Computed values

compound; case; theory; monolayer CBM Br(s) fraction [%]; Br p-projected share of the lowest unoccupied states of the isolated monolayer [%]; monolayer CBM Ca(s) fraction [%]; proportion of calcium d states at the conduction-band edge of an isolated monolayer [%]; monolayer CBM H(s) fraction [%]
matlockite-type CaHBr; orbitals: Br Ca H; r²SCAN+rVV10; 0.0; 0.0; 0.0; 94; 0.0